Simulation summary

formula	space group	case	functional	remark	result
hexagonal HfSiC2	P63mc	-	MS-PBEl	-	hole conductivity effective mass (directional harmonic mean) 0.452 m_e
MnGa	P213	on the lattice of MnSi	PBEsol	-	electronic density of states near the Fermi level (within about 0.2 eV) 0.833 states/eV per atom; near-EF spin polarization -2.60 %; largest on-site spin moment 1.413 Bohr magnetons
orthorhombic InGa3P3As	Amm2	uniaxial strain ε = -1% along [001]	HSE06	without LO-TO splitting	highest optical phonon frequency at Γ 366 cm-1
monoclinic W3Te5S	Cm	-	optB88-vdW	-	calculated Eg 0.89 eV